crystal, space group, system, method, remark, result
ZrO2, Pca21, interstitial Co, r2SCAN with HSE06 band edges, a lower state may be missing; a further charge may be stable, lowest stable charge state q -3 e
gaseous WCl5(thf), -, name: pentachloro(tetrahydrofuran)tungsten, G0W0@ωB97X-D3(BJ)//ωB97X-D3(BJ), not checked against measurements, "binding energy of occupied level 31, counted from the highest, with levels of like energy grouped 25.3 eV; binding energy of occupied level 32, counted from the highest, with levels of like energy grouped 26.0 eV; binding energy of occupied level 33, counted from the highest, with levels of like energy grouped 33.5 eV"
near-interface N dangling bond back-bonded to three Ga for SiO₂ on polar Al₀.₂₅Ga₀.₇₅N faces, -, "0.9 Å into the Al0.25Ga0.75N from interface 2, the N face, (000-1), of Al0.25Ga0.75N against SiO2, total charge 0, reaction: N-H + H′2 → N-H′ + HH′", r2SCAN+rVV10, one path at one site in one model; not checked against measurements, "initial-state energy relative to the isolated neutral passivated site and gas-phase H₂ -0.13 eV; ETS − [E(neutral passivated site) + E(H₂, gas)] 2.34 eV; relative energy of the final state (zero = neutral passivated site alone + H₂ gas) -0.13 eV"
amorphous In₂O₃ network, -, "reaction In-O + CH3OH → In-OCH3 + H-O of one molecule with one In-O bond, at one 2.12 Å bond picked for a low product, with the attacked In bonded to 6 O, and the leaving O to 4 In at angles of 94°, 94° and 115° to the bond, in the product", r2SCAN+rVV10, a learned potential made the glass; other bonds change too; the molecule splits at another bond first; the attacked bond doesn't fully break, atoms-in-molecules (AIM) charge on the In undergoing attack 1.96 e; QTAIM charge of the leaving O atom -1.32 e; Bader charge of the molecule-derived O -1.22 e; net Bader charge on the transferring H 0.63 e
monoclinic gallia, -, "(Mg_{Ga}–V_{Ga}) defect complex, at Ga sites with 4 O neighbors (average 1.84 Å) and 4 O neighbors (average 1.84 Å), spin moment 2 μB in the +2 charge state and 1 μB in the +1 charge state", DFT (r2SCAN), "the same atoms are lower as another defect; one charge would lose its carrier to a band; from an extrapolated curve; such barriers missed their lab check, and real ones can be far lower", "classical electron-capture energy barrier from the crossing of the configuration-coordinate curves, initial charge +2 1.66 eV; Marcus-theory energy barrier to electron capture, initial charge +2 1.29 eV"
ordered Hf₀.₅Zr₀.₅O₂, Pc, "(F_{O}–Y_{Zr}) defect complex, polar orthorhombic phase, Hf and Zr in alternate (001) planes, charge +1, spin 1/2, on the O site with 1 Hf and 2 Zr at a mean 2.11 Å, about C1 symmetry, nucleus: Y with 1 F at 2.20 Å and 6 O at 2.20 to 2.37 Å, part of the defect, 2.37 Å from the atom with the most spin", PBEsol on HSE06 geometries, "a lower, rearranged state exists; the isotropic part lacks core polarization", ⁸⁹Y Fermi contact coupling a_iso 1.21 MHz; anisotropic ⁸⁹Y hyperfine parameter b (A∥ = a + 2b) -0.54 MHz
densified SiO₂ glass, -, "reaction Si-O + NH3 → Si-NH2 + H-O of one molecule with one Si-O bond, attack at the Si of one SiO4 unit, 1.63 Å bond picked for low final-state energy, leaving O shared by 2 Si with a bridging angle of 138°", r2SCAN on r2SCAN+rVV10 geometries, not checked against measurements; the glass is a bond-switching model; other bonds change too, energy of the molecular precursor state relative to the gas-phase molecule plus the empty glass 0.55 eV
tetragonal zirconium orthosilicate (ZrSiO₄), I4₁/amd, Hf_{Si} defect, hybrid DFT (HSE06), this charge state isn't settled, "distance between Hf and its nearest neighbor O in the +3 charge state 1.91 Å; Hf off-site displacement, q = +3 1.46 Å; distance between Hf and its nearest neighbor O in the 0 charge state 1.89 Å; Hf off-site displacement, q = 0 0.00 Å"
"NH₂/NH-terminated β-Si₃N₄(0001) (6.0 NH₂ nm⁻², 6.0 NH nm⁻²)", -, "reaction N-H* + Mn(iPr-amd)2 → N-Mn(iPr-amd)* + HiPr-amd (first ligand exchange; iPr-amd = N,N'-diisopropylacetamidinato), A = 1.50 nm² per surface cell", transition-state theory on ωB97M-V//r2SCAN+rVV10, r2SCAN+rVV10 missed its lab check on barriers; a higher saddle may lie on the way; the products lie above the transition state, log10 of the rate coefficient in s⁻¹ for crossing the barrier out of the adsorbed state at 100 °C 7.1; log10 of the rate coefficient in s⁻¹ for crossing the barrier out of the adsorbed state at 200 °C 8.3; log10 of the rate coefficient in s⁻¹ for crossing the barrier out of the adsorbed state at 300 °C 9.1; log10 of the rate coefficient in s⁻¹ for crossing the barrier out of the adsorbed state at 400 °C 9.6
a-InGaZnO (In:Ga:Zn = 3:2:1), -, "O atom (bonded to 1 In and 2 Ga at 1.86 to 2.24 Å), defect-free quenched configuration #5", HSE06 on r2SCAN geometries, such values missed their lab check; a learned potential made the glass, ¹⁷O quadrupole coupling C_Q (eQV_zz/h) 5.54 MHz
gas-phase reaction SiCl3(CH2CH2CH3) + Si(NH2)(OSiH3)3 → SiCl2(NH2)(CH2CH2CH3) + SiCl(OSiH3)3, -, second reactant: a molecular model of an amino group on oxide; surface modeled: silicon oxynitride, ωB97M-V//ωB97X-D3(BJ), not checked against measurements, reaction Gibbs energy ΔrG at 100 °C and 1 bar -4.9 kJ/mol; reaction Gibbs energy ΔrG at 200 °C and 1 bar -4.9 kJ/mol; reaction Gibbs energy ΔrG at 300 °C and 1 bar -4.9 kJ/mol; reaction Gibbs energy ΔrG at 400 °C and 1 bar -4.8 kJ/mol
cubic gold (Au), Fm3̄m, "isolated 1.19 nm thick (111) slab, 5 atomic layers thick, top surface covered by an ordered nitrogen overlayer at 6.8 atoms nm⁻²", DFT (r2SCAN), this method missed its lab check on elements' work functions; the adsorbed layer is unstable against desorbing as molecules, average work function of the top and bottom surfaces 5.65 eV
V_O with 2 added H near the m-HfO₂(001)/a-SiO₂ interface, -, "interface 1, 2.5 Å deep in the monoclinic HfO₂", HISS, one site in one model; not checked against measurements, binding energy (positive if bound) relative to 2 free H atoms (Fermi level at the CBM of monoclinic HfO2) 5.86 eV
atomic O adsorbed on Rh(211) precovered with 9.4 CO per nm², -, 1.07 nm² cell, r2SCAN+rVV10//rev-vdW-DF2, the same calculation in rev-vdW-DF2 missed its lab check on clean surfaces; the slab's lower magnetic state isn't used, "formation energy with H₂O(g) and H₂(g) as reference states 0.93 eV; E_ads − E_ads(clean surface), positive if weaker 0.82 eV"
amorphous In-Ga-Zn oxide (In:Ga:Zn = 2:3:1), -, "O atom (bonded to 2 In and 1 Zn; 3.74 Å from the defect) at an O vacancy with one H 2.9 Å away (charge -1; as H on metal; the missing O was bonded to 1 In and 2 Ga; the metals nearest to the vacant site are Ga at 1.4 Å, Ga at 1.6 Å, In at 2.2 Å, Ga at 2.8 Å and Ga at 3.5 Å)", HSE06 on r2SCAN geometries, "such values missed their lab check; a learned potential made the glass; metals trap two of the electrons, and in HSE06 such forms are almost never as stable as charge +1", ¹⁷O quadrupole coupling C_Q (eQV_zz/h) 3.59 MHz
zinc blende Al₀.₇₅Sc₀.₂₅N co-doped with 8.33% Ca and 8.33% Hf on the cation sites, -, "0 GPa, Al₂₈Sc₁₂Hf₄Ca₄N₄₈ quasirandom supercell, single configuration", HSE06 on r2SCAN+rVV10 geometries, this method missed its lab check, calculated band gap Eg (counting any defect levels) 3.05 eV